DFT results

HISS predicts that substitutional Y on an Hf site near the amorphous HfO₂/amorphous SiO₂ interface (layer: amorphous HfO₂, distance from interface 2: 0.1 Å, bonded atoms: 7 O) (remark: one site in one model; shallow levels aren't counted) has a thermodynamically stable charge state for all Fermi levels in the gap of amorphous HfO₂ of -1 e.